[r2SCAN+rVV10] hydrogen-passivated (2×1) reconstruction of the silicon (001) surface, outside the reaction site, reaction Si2Cl6(g) → SiCl3* + SiCl3* (dissociative adsorption) at the two atoms of one dimer (bare Si and bare Si), surface supercell of 2.36 nm²: ΔZPE_ads before reaction = 0.01 eV, zero-point energy correction to the reaction energy from the separated reactants to the product = 0.04 eV